Computed values

r2SCAN meta-GGA run on orthorhombic LiCrGeO4 (space group Imma, orthorhombic) (remark: without scattering by spins) finished: κ_lat along the a axis at 300 K from the phonon Boltzmann equation in r2SCAN = 28.54 W/(m·K), b-axis lattice thermal conductivity at 300 K from the Boltzmann transport equation with r2SCAN = 24.55 W/(m·K), lattice thermal conductivity along [001] at 300 K obtained by solving the BTE with r2SCAN force constants = 28.02 W/(m·K), isotopically pure average lattice thermal conductivity at 300 K (r2SCAN, BTE) = 27.82 W/(m·K), maximum directional lattice thermal conductivity at 300 K from the Boltzmann transport equation with r2SCAN = 28.54 W/(m·K)
r2SCAN meta-GGA run on (110)-oriented orthorhombic BeAl2SiN4 surface (space group Pmn21, orthorhombic) finished: ionisation energy = 6.08 eV
DFT-LDA run on tetragonal CuAl2Se4 (space group I-4, tetragonal) finished: cell volume per atom = 21.8 Å3/atom
r2SCAN meta-GGA run on YF3 (space group P-3c1) finished: elastic shear modulus = 59 GPa, Young's modulus (Y) = 154 GPa
r2SCAN meta-GGA run on hexagonal ReIr (space group P-6m2, hexagonal) finished: net spin moment = 0.00 μ_B/atom
r2SCAN meta-GGA run on ceria (CeO2) (space group Fm-3m, cubic), (111) facet finished: specific surface energy = 0.86 J m⁻²; vs observed: CeO2 (Fm-3m): mean surface energy = 1.16 J/m² (surface enthalpy, anhydrous surface, averaged over facets, calorimetry on nanoparticles)
r2SCAN+U run on rhombohedral Al3CrO6 (space group R3, rhombohedral) finished: E_f = -3.13 eV per atom
r2SCANh run on monoclinic CaV3O8 (space group C2/m, monoclinic) (remark: the magnetic order is undecided) finished: maximum magnetic moment on an individual atom = 0.77 μ_B, volume magnetization μ0M = 0.07 T, energy by which FM order is favored over the best competing order = 0.0 meV per magnetic atom
AMSET without the carriers' screening of phonons (r2SCAN's bands fitted to HSE06's, with spin-orbit coupling) run on rhombohedral YBi3Te6 (space group R3m, rhombohedral) finished: μe (AMSET, 600 K) = 59 cm2/V·s, (S²σ)_max (n-type, T = 600 K, AMSET) = 11.2 μW/(cm K²), AMSET thermopower at n = 10¹⁹ cm⁻³ and T = 600 K = -138 uV/K, maximum n-type thermoelectric figure of merit at 600 K for an assumed κL = 0.39, AMSET electron mobility along the second-best axis at 600 K = 76 cm2/V·s, polar optical phonon scattering rate of electrons in the pure crystal at 600 K = 98.8 per ps
r2SCAN+U run on alpha-NiMoO4 (space group C2/m) finished: cell volume per atom = 12.3 Å3/atom
r2SCAN meta-GGA run on Er2NiS (space group R-3m) finished: elastic shear modulus = 36 GPa, Young's modulus (Y) = 95 GPa
r2SCAN meta-GGA run on rock-salt GaTe (space group Fm-3m) finished: elastic shear modulus = 23 GPa, Young's modulus (Y) = 61 GPa